{"compound": "ordered SnTe0.5S0.5", "space_group": "P4/mmm", "method": "PBE0", "remark": "doubtful: it includes the strain energy of another functional's geometry", "energy of mixing ΔE_mix (reference states: SnTe and SnS, both in space group Fm-3m) [meV/atom]": 52.98}